crystal  space group  system  functional  remark  result
TaN  P-6m2  P migration by the interstitial mechanism, at rest P takes a site of N and pushes that atom out  DFT-r2SCAN  not checked against measurements; the small cell strains the interstitial, raising its energy; the small cell strains the saddle, raising its energy; a lower path may have been missed  3D migration energy barrier Em without zero-point correction 5.71 eV; activation barrier for 3D migration including zero-point vibrational energy 5.69 eV
Ru2Al3  I4/mmm  interstitial He diffusion  RPBE on rescaled r2SCAN geometries  not checked against measurements; reaching this path from the most stable site may cost more  3D migration energy barrier Em without zero-point correction 1.17 eV; Em for 3D diffusion (incl. r2SCAN ZPE) 1.15 eV